First-principles data

formula & case & theory & defect formation enthalpy ΔHf [eV] \\
\hline
Ti3C2Si MAX phase & neutral C vacancy (VC), 48-site supercell, all Δμ = 0 relative to the elemental phases & PBEsol & 2.33 \\